crystal  space group  case  method  remark  result
Pd$_{5}$Ti$_{3}$  P4/mmm  As-on-Ti substitution ($\mathrm{As_{Ti}}$) (next to 10 Pd and 4 Ti), 16.7% As doping  optPBE-vdW  -  density of states within about 0.4 eV of the Fermi level 0.818 states/eV per atom
AlCuNiZr  F-43m  Pb-on-Al substitution ($\mathrm{Pb_{Al}}$), 1 in every 8 substituted  PBEsol  doubtful  substitution energy 1.28 eV
Mo$_{3}$S$_{7}$TaTe  P3m1  neutral interstitial Mo ($\mathrm{Mo_{i}}$), 36-atom supercell  rVV10  -  density of states within about 0.4 eV of the Fermi level 0.300 states/eV per atom
Ru2B3  P63/mmc  In substituting for Ru, 1 in 16  r²SCAN+SOC  -  density of states within about 0.4 eV of the Fermi level 0.233 states/eV per atom
Co$_{4}$Sn$_{6}$Y  I-42m  -  HSE06  -  density of states within about 0.4 eV of the Fermi level 0.424 states/eV per atom
MnAg3Se4  I-42m  -  r2SCAN  -  lattice constant a 5.930 Å; lattice constant c 11.45 Å; density 5.730 g/cm³; mean distance to the nearest neighbour 2.446 Å; shortest distance between two atoms 2.349 Å
Hf$_{3}$N$_{2}$Zr  P-3m1  neutral interstitial N ($\mathrm{N_{i}}$), 36-atom supercell  HSE06  -  density of states within about 0.4 eV of the Fermi level 0.397 states/eV per atom
BeH2O2  P212121  P substituting for O (site 2 of 2), 1 in 16  MS-B86bl  doubtful: the result may have an error that comes from the set-up or the analysis  largest spin moment on one atom 0.367 μB
MgZrSn  -  (001) film, about 8 Å thick (on the ordered crystal's own axes), with Pb for the outermost Sn  LDA  -  work function 4.38 eV
CaO$_{6}$SnTe  P312  -  PBEsol  -  volume 13.5 Å³ per atom
pyrite-type GeN$_{2}$  -  (0 0 1) surface, 7.0 Å slab  r2SCAN  -  electron affinity 3.80 eV
GaInO$_{2}$  R-3m  (11-20) surface, 4.5 Å slab  HSE06  -  calculated band gap 0.21 eV
FeMn$_{7}$  Fm-3m  neutral Fe antisite on the Mn site ($\mathrm{Fe_{Mn}}$) (next to 12 Mn), 32-atom supercell  PBEsol  -  mean outward shift of the defect site's first shell of neighbours -0.007 Å; largest shift of a host atom 0.007 Å
SiSn  P3m1  -  r2SCAN  -  calculated widest gap near the Fermi level 0.510 eV; calculated gap between filled and empty levels 0.510 eV
HfMnRu$_{2}$Sc$_{2}$  I4/mmm  -  PBEsol  -  net moment 0.37 μB per atom
CuInPd$_{2}$  P3m1  (11-20) surface, 5.8 Å slab  PBEsol  -  density of states within about 0.2 eV of the Fermi level 0.597 states/eV per atom